Simulation summary

Calculations on a neutral Ga-on-Al antisite defect in ScGa3Al2N6 [P-4m2, #115] (supercell of 48 atoms) with r²SCAN+rVV10 yield a theoretical largest gap near EF of 2.790 eV and a theoretical energy separation between the highest filled and lowest empty states of 2.790 eV.
Calculations on IrPd8 [I4/mmm, #139] with vdW-DF2 yield a theoretical energy gap of 0.00 eV.
With DFT (LDA), we obtain for a (010) slab of BaZnGa [Pnma, #62] (7.3-Å-thick slab) a WF of 3.07 eV.
With DFT-r2SCAN, we obtain for a (100) slab of Y5SnSe4 [I4/m, #87] (18.3-Å-thick slab) (remark: doubtful) a mean density of states in a window of roughly ±0.2 eV centred on EF of 0.353 states/eV per atom.
Calculations on a substitutional Ag impurity at the Zn site in ZnAu2F8 [P2_1/c, #14] (1 in every 4 substituted) with PBE0 yield a theoretical energy separation between the highest filled and lowest empty states of 3.022 eV, a cell spin magnetic moment of 1 μB and a maximum local spin moment of 0.664 μB.
Calculations on a neutral Ag vacancy defect in Au2AgAlTe4 [I-42m, #121] (32-atom cell, chemical potentials of the pure elements) with MACE-MPA-0 (machine-learned potential) yield a formation energy E_f of 0.64 eV.
Calculations on Zr4AlC2Sb [P-6m2, #187] with PET-MAD-S 1.6 (machine-learned potential) yield a bulk elastic modulus of 125 GPa.
With r²SCAN+D3(BJ), we obtain for NbTe3 [Cmcm, #63] a unit-cell edge length a of 3.626 Å, a length of lattice vector b of 13.42 Å, a unit cell dimension c of 8.696 Å, a mass density of 7.467 g/cc, a mean nearest-neighbor separation of 2.833 Å and an avg. interlayer spacing of 6.710 Å.
Calculations on a substitutional Bi impurity at the Hg site (site 1 of 2) in Cd3Hg2Zn2S7 [Cm, #8] (1 in every 6 substituted) with AM05 (remark: doubtful: it includes the strain energy of another functional's geometry) yield an energy of substitution of 1.04 eV.
With DFT-PBEsol, we obtain for a (11-20) slab of KYbS2 (thickness ≈ 8 Å, Rb substituted for the outermost K) (remark: 4f levels left out) an ionization energy of 4.41 eV.
With r²SCAN+SOC, we obtain for Y25Sb5Se18Cl2 [P1, #1] (dopants on mutually distant sites) a mean density of states in a window of roughly ±0.4 eV centred on EF of 0.474 states/eV per atom.
With DFT-HSE06, we obtain for a neutral Ga vacancy (site 2 of 2) in AgZn7Ga4 [P-3m1] (48-atom cell) a mean density of states in a window of roughly ±0.4 eV centred on EF of 0.275 states/eV per atom.
Calculations on a (110) film of MoIr (about 10 Å thick ({100} on the underlying cubic axes)) with DFT-HSE06 yield a WF of 4.61 eV.
With rMS-RPBEl, we obtain for an atomically thin sheet of AuCoF6 [P-1, #2] (3L) an E_vac − E_CBM of 7.17 eV.
Calculations on a (001) slab of HfPd4Au4 [I4/mmm, #139] (5.8-Å-thick slab) with BEEF-vdW yield a WF of 4.98 eV.
Calculations on a (100) slab of NaNpCO5 [Pmn2_1, #31] (7.3-Å-thick slab) with HISS yield an ionization energy of 3.44 eV.
With MS1, we obtain for a substitutional Fe impurity at the Co site in Mo3Co [Pm-3n, #223] (1 in every 8 substituted) a mean density of states in a window of roughly ±0.4 eV centred on EF of 0.846 states/eV per atom, a spin polarization near EF of -15.48 %, a cell spin magnetic moment of 15.49 μB and a maximum local spin moment of 2.296 μB.
Calculations on a substitutional P impurity at the Se site in Zn3SSeTe [Imm2, #44] (1 in every 5 substituted) with DFT-HSE06 (remark: doubtful: it includes the strain energy of another functional's geometry) yield an energy of substitution of 2.30 eV.
Calculations on a (110) slab of VMn2Ga [Fm-3m, #225] (6.1-Å-thick slab) with DFT-PBEsol (remark: doubtful) yield a magnetic moment per atom of 0.81 μB per atom.
Calculations on a neutral Ga-on-Y antisite defect in Y2PdGa7 [P-4m2, #115] (30-atom cell, chemical potentials of the pure elements) with DFT-PBEsol (remark: doubtful: the cell's symmetry or starting geometry may have kept it from a lower structure) yield a formation energy E_f of 2.66 eV.
Calculations on NiCu2Al [R3m] with DFT-r2SCAN yield an atomic volume of 11.9 Å^3/atom.
With DFT-r2SCAN, we obtain for a (10-10) slab of Ba6Pt2Au [P-31m, #162] (13.7-Å-thick slab) a mean nearest-neighbor separation of 3.050 Å, an extent of the slab's atomic coordinates along the surface normal of 11.65 Å and a closest atom–atom distance of 2.948 Å.
Calculations on a substitutional Ba impurity at the Sr site (site 3 of 3) in SrSiO3 [P-1, #2] (1 in every 6 substituted) with SevenNet-l3i5 (machine-learned potential) yield an energy of substitution of 0.04 eV.
Calculations on Cu4MoWSe8 [I-4m2, #119] with DFT (LDA) yield an enthalpy of mixing ΔH_mix from the P-42m end members Cu2MoSe4 and Cu2WSe4 of 0.109 meV per atom.
Calculations on a substitutional Ag impurity at the Au site (11-fold site) in MgAu7Al2 [Fmmm, #69] (1 in every 21 substituted) with OFR2 (remark: doubtful: it includes the strain energy of another functional's geometry) yield an energy of substitution of 0.36 eV.
Experimentally, RbO3I (R3m) has a = 4.52 Å (perovskite, pseudocubic one-formula cell). Calculations on RbO3I [R3m, #160] with DFT-r2SCAN yield a unit-cell edge length a of 6.389 Å and a unit cell dimension c of 7.874 Å.
With PET-OMat-S (machine-learned potential), we obtain for Bi substituting for As in a sheet of Ni5AsTe2 (1 in 4) an energy of substitution of 0.89 eV.
With DFT-PBEsol, we obtain for a substitutional Ge impurity at the Al site (site 1 of 2) in TiPd4Al3 [R-3m, #166] (1 in every 12 substituted) an energy of substitution of 1.36 eV.
Calculations on WSnF5 [C2/c] with r²SCAN+SOC yield an atomic volume of 15.3 Å^3/atom.
Calculations on FeCoPd6 [P4/mmm, #123] with DFT-PBEsol yield a mean density of states in a window of roughly ±0.4 eV centred on EF of 1.225 states/eV per atom, a spin polarization near EF of -54.07 % and a maximum local spin moment of 3.207 μB.
With DFT-PBEsol, we obtain for a substitutional Sn impurity at the In site (site 1 of 2) in Au2In2BiSb [P-4m2, #115] (with 25% tin) a mean density of states in a window of roughly ±0.4 eV centred on EF of 0.416 states/eV per atom.
With DFT-r2SCAN, we obtain for neutral H at an interstitial site in Mg8LaZn4 [I4/mmm, #139] (52-atom cell, chemical potentials of the pure elements) a formation energy E_f of -0.29 eV.